According to TPSS, Na₄MgCdCl₈ in P2/m, monoclinic (remark: doubtful: it includes the strain energy of another functional's geometry) has an energy of mixing ΔE_mix (reference states: Na₂CdCl₄ and Na₂MgCl₄, both in space group Pbam) of 1.446 meV per atom.